First-principles data

compound & symmetry & method & remark & formation energy referenced to the P-3m1 phases of Sn₂Sb₂STe₄ and Sn₂As₂STe₄ [meV per atom] \\
\hline
Sn2SbAsSTe4 & C2/m & LDA & doubtful: it includes the strain energy of another functional's geometry & 5.081 \\
Sn4SbAs3S2Te8 & Cm & r²SCAN+rVV10 & doubtful: it includes the strain energy of another functional's geometry & 2.354 \\